{"compound": "BiYCs2S4", "space_group": "P2/m", "method": "r²SCAN", "average distance from the Cs site to its 6 nearest neighbors [Å]": 3.489}